When IrHfGe (No. 62) (r2SCAN-relaxed structure, b < a < c) is calculated with DFT-r2SCAN, the ballistic conductance per unit area across the (001) plane is 0.438 ×10¹⁵ S/m², the ballistic conductance per unit area across the (100) plane is 0.357 ×10¹⁵ S/m², the ballistic conductance per unit area across the (010) plane is 0.380 ×10¹⁵ S/m², the ballistic conductance per unit area across the (110) plane is 0.366 ×10¹⁵ S/m², the ballistic conductance per unit area across the (101) plane is 0.409 ×10¹⁵ S/m² and the ballistic conductance per unit area across the (011) plane is 0.410 ×10¹⁵ S/m².

When GaAuMg (No. 189) (crystal structure from r2SCAN) is calculated with DFT-PBEsol, the ballistic conductance per unit area across the (0001) plane is 0.541 ×10¹⁵ S/m², the ballistic conductance per unit area across the (10-10) plane is 0.482 ×10¹⁵ S/m², the ballistic conductance per unit area across the (11-20) plane is 0.484 ×10¹⁵ S/m² and the ballistic conductance per unit area across the (10-11) plane is 0.567 ×10¹⁵ S/m².

We ran DFT-HSE06 on LiAu3Sn4 (P63mc) (r2SCAN structure) and found that its ballistic conductance per unit area across the (0001) plane is 0.244 ×10¹⁵ S/m², its ballistic conductance per unit area across the (10-10) plane is 0.418 ×10¹⁵ S/m², its ballistic conductance per unit area across the (11-20) plane is 0.423 ×10¹⁵ S/m² and its ballistic conductance per unit area across the (10-11) plane is 0.419 ×10¹⁵ S/m².

We ran DFT-PBEsol on Laves phase Bi2Rb (crystal structure from r2SCAN) (remark: without dispersion, so weakly bound layers or chains may lie too far apart) and found that its ballistic conductance per unit area across the (001) plane is 0.496 ×10¹⁵ S/m², its ballistic conductance per unit area across the (110) plane is 0.502 ×10¹⁵ S/m² and its ballistic conductance per unit area across the (111) plane is 0.451 ×10¹⁵ S/m².

When ReAl6 (No. 63) (r2SCAN-relaxed structure, b < a < c) is calculated with DFT-HSE06, the ballistic conductance per unit area across the (001) plane is 0.315 ×10¹⁵ S/m², the ballistic conductance per unit area across the (100) plane is 0.175 ×10¹⁵ S/m², the ballistic conductance per unit area across the (010) plane is 0.273 ×10¹⁵ S/m², the ballistic conductance per unit area across the (110) plane is 0.227 ×10¹⁵ S/m², the ballistic conductance per unit area across the (101) plane is 0.235 ×10¹⁵ S/m² and the ballistic conductance per unit area across the (011) plane is 0.274 ×10¹⁵ S/m².

We ran r2SCAN with spin–orbit coupling on mitrofanovite Pt3Te4 (crystal structure from r2SCAN) (remark: without dispersion, so weakly bound layers or chains may lie too far apart) and found that its ballistic conductance per unit area across the (0001) plane is 0.201 ×10¹⁵ S/m², its ballistic conductance per unit area across the (10-10) plane is 0.396 ×10¹⁵ S/m², its ballistic conductance per unit area across the (11-20) plane is 0.388 ×10¹⁵ S/m² and its ballistic conductance per unit area across the (10-11) plane is 0.398 ×10¹⁵ S/m².

When PdSbSe (No. 198) (crystal structure from r2SCAN) is calculated with DFT-PBEsol, the ballistic conductance per unit area across the (001) plane is 0.331 ×10¹⁵ S/m², the ballistic conductance per unit area across the (110) plane is 0.309 ×10¹⁵ S/m² and the ballistic conductance per unit area across the (111) plane is 0.314 ×10¹⁵ S/m².

We ran DFT-r2SCAN on Au5K (No. 191) (crystal structure from r2SCAN) and found that its ballistic conductance per unit area across the (0001) plane is 0.504 ×10¹⁵ S/m², its ballistic conductance per unit area across the (10-10) plane is 0.369 ×10¹⁵ S/m², its ballistic conductance per unit area across the (11-20) plane is 0.376 ×10¹⁵ S/m² and its ballistic conductance per unit area across the (10-11) plane is 0.481 ×10¹⁵ S/m².

We ran r2SCAN with spin–orbit coupling on SrIrIn4 (Pmma) (r2SCAN structure, axes b < c < a) and found that its ballistic conductance per unit area across the (111) plane is 0.271 ×10¹⁵ S/m².

When PbAu2P2 (No. 63) (r2SCAN-relaxed structure, a < c < b) is calculated with DFT-PBEsol, the ballistic conductance per unit area across the (001) plane is 0.448 ×10¹⁵ S/m², the ballistic conductance per unit area across the (100) plane is 0.502 ×10¹⁵ S/m², the ballistic conductance per unit area across the (010) plane is 0.374 ×10¹⁵ S/m², the ballistic conductance per unit area across the (110) plane is 0.505 ×10¹⁵ S/m², the ballistic conductance per unit area across the (101) plane is 0.507 ×10¹⁵ S/m² and the ballistic conductance per unit area across the (011) plane is 0.444 ×10¹⁵ S/m².

We ran DFT-PBEsol on Ta6Zn7 (R-3m) (r2SCAN structure) and found that its ballistic conductance per unit area across the (0001) plane is 0.295 ×10¹⁵ S/m², its ballistic conductance per unit area across the (10-10) plane is 0.234 ×10¹⁵ S/m², its ballistic conductance per unit area across the (11-20) plane is 0.232 ×10¹⁵ S/m² and its ballistic conductance per unit area across the (10-11) plane is 0.240 ×10¹⁵ S/m².

When ZrGe2 (zirconium digermanide) (No. 63) (at the r2SCAN equilibrium geometry, lattice constants ordered c < a < b) is calculated with DFT-r2SCAN, the ballistic conductance per unit area across the (111) plane is 0.336 ×10¹⁵ S/m².

We ran LAK on CsCl-type OsZr (crystal structure from r2SCAN) and found that its ballistic conductance per unit area across the (001) plane is 0.326 ×10¹⁵ S/m², its ballistic conductance per unit area across the (110) plane is 0.334 ×10¹⁵ S/m² and its ballistic conductance per unit area across the (111) plane is 0.339 ×10¹⁵ S/m².

We ran DFT-PBEsol on Ta2Si (ditantalum silicide) (No. 140) (crystal structure from r2SCAN) and found that its ballistic conductance per unit area across the (001) plane is 0.472 ×10¹⁵ S/m², its ballistic conductance per unit area across the (100) plane is 0.393 ×10¹⁵ S/m², its ballistic conductance per unit area across the (110) plane is 0.393 ×10¹⁵ S/m², its ballistic conductance per unit area across the (101) plane is 0.448 ×10¹⁵ S/m² and its ballistic conductance per unit area across the (111) plane is 0.446 ×10¹⁵ S/m².

We ran DFT-PBEsol on SnNi2P (No. 62) (relaxed using the r2SCAN functional, b the shortest axis and a the longest) and found that its ballistic conductance per unit area across the (111) plane is 0.578 ×10¹⁵ S/m².

We ran DFT-HSE06 on HgPd5Se (No. 123) (crystal structure from r2SCAN) and found that its ballistic conductance per unit area across the (001) plane is 0.241 ×10¹⁵ S/m², its ballistic conductance per unit area across the (100) plane is 0.253 ×10¹⁵ S/m², its ballistic conductance per unit area across the (110) plane is 0.258 ×10¹⁵ S/m², its ballistic conductance per unit area across the (101) plane is 0.263 ×10¹⁵ S/m² and its ballistic conductance per unit area across the (111) plane is 0.258 ×10¹⁵ S/m².

We ran DFT-PBEsol on Sn3Pd (No. 64) (relaxed using the r2SCAN functional, b the shortest axis and a the longest) and found that its ballistic conductance per unit area across the (111) plane is 0.409 ×10¹⁵ S/m².

When Ca3Al2Si2 (Immm) (r2SCAN structure, axes a < b < c) is calculated with DFT-PBEsol, the ballistic conductance per unit area across the (001) plane is 0.0686 ×10¹⁵ S/m², the ballistic conductance per unit area across the (100) plane is 0.273 ×10¹⁵ S/m², the ballistic conductance per unit area across the (010) plane is 0.216 ×10¹⁵ S/m², the ballistic conductance per unit area across the (110) plane is 0.262 ×10¹⁵ S/m², the ballistic conductance per unit area across the (101) plane is 0.267 ×10¹⁵ S/m² and the ballistic conductance per unit area across the (011) plane is 0.213 ×10¹⁵ S/m².

We ran DFT-HSE06 on Ru2CaGe2 (No. 139) (crystal structure from r2SCAN) and found that its ballistic conductance per unit area across the (001) plane is 0.168 ×10¹⁵ S/m², its ballistic conductance per unit area across the (100) plane is 0.289 ×10¹⁵ S/m², its ballistic conductance per unit area across the (110) plane is 0.282 ×10¹⁵ S/m², its ballistic conductance per unit area across the (101) plane is 0.286 ×10¹⁵ S/m² and its ballistic conductance per unit area across the (111) plane is 0.283 ×10¹⁵ S/m².

We ran r2SCAN with spin–orbit coupling on Co2MoB4 (No. 71) (structure optimized with r2SCAN, axes chosen so that c > b > a) and found that its ballistic conductance per unit area across the (111) plane is 0.570 ×10¹⁵ S/m².

When Au2SrSi2 (No. 139) (crystal structure from r2SCAN) is calculated with r2SCAN with spin–orbit coupling, the ballistic conductance per unit area across the (001) plane is 0.543 ×10¹⁵ S/m², the ballistic conductance per unit area across the (100) plane is 0.504 ×10¹⁵ S/m², the ballistic conductance per unit area across the (110) plane is 0.486 ×10¹⁵ S/m², the ballistic conductance per unit area across the (101) plane is 0.508 ×10¹⁵ S/m² and the ballistic conductance per unit area across the (111) plane is 0.490 ×10¹⁵ S/m².

We ran LAK on CuHf2Ge4 (No. 63) (at the r2SCAN equilibrium geometry, lattice constants ordered c < a < b) and found that its ballistic conductance per unit area across the (001) plane is 0.371 ×10¹⁵ S/m², its ballistic conductance per unit area across the (100) plane is 0.410 ×10¹⁵ S/m², its ballistic conductance per unit area across the (010) plane is 0.190 ×10¹⁵ S/m², its ballistic conductance per unit area across the (110) plane is 0.408 ×10¹⁵ S/m², its ballistic conductance per unit area across the (101) plane is 0.358 ×10¹⁵ S/m² and its ballistic conductance per unit area across the (011) plane is 0.370 ×10¹⁵ S/m².

We ran r2SCAN with spin–orbit coupling on Li5In4 (P-3m1) (r2SCAN structure) and found that its ballistic conductance per unit area across the (0001) plane is 0.307 ×10¹⁵ S/m², its ballistic conductance per unit area across the (10-10) plane is 0.307 ×10¹⁵ S/m², its ballistic conductance per unit area across the (11-20) plane is 0.309 ×10¹⁵ S/m² and its ballistic conductance per unit area across the (10-11) plane is 0.299 ×10¹⁵ S/m².

We ran DFT-HSE06 on Hf2Ag (I4/mmm) (r2SCAN structure) and found that its ballistic conductance per unit area across the (001) plane is 0.285 ×10¹⁵ S/m², its ballistic conductance per unit area across the (100) plane is 0.370 ×10¹⁵ S/m², its ballistic conductance per unit area across the (110) plane is 0.384 ×10¹⁵ S/m², its ballistic conductance per unit area across the (101) plane is 0.363 ×10¹⁵ S/m² and its ballistic conductance per unit area across the (111) plane is 0.381 ×10¹⁵ S/m².